Simulation summary

| compound | space group | system | method | result |
|---|---|---|---|---|
| Y2HfO5 | C2/c, No. 15 | Ta substituting for Hf (TaHf), sublattice concentration 1/4 | r2SCAN+D3(BJ) | ΔE_sub 3.21 eV |
| Ta4SnC2P | - | slab model of the (11-20) surface, around 8 Å in thickness, indices relative to the ordered structure's axes, outermost Sn exchanged for Ge | HSE03 | D(E) averaged from about 0.2 eV below to about 0.2 eV above EF 0.435 states/eV per atom |
| ordered Cd0.6Hg0.4Se | R3m, No. 160 | - | Stillinger-Weber (force field) | volume per atom 27.9 Å^3/atom |
| YTi2Co3 | P4/mmm | (110) surface, 8.4 Å film | HSE06 | vacuum work function 3.77 eV |